Within HSE06, zirconium substituting for aluminum complexed with a nitrogen monovacancy in AlN (charge q = 0, electron spin 1, symmetry ≈ Cs) is found to have a N↑ − N↓ summed over all Al atoms of 0.75 electrons, a N↑ − N↓ summed over all N atoms of 0.46 electrons and a N↑ − N↓ summed over all Zr atoms of 0.79 electrons.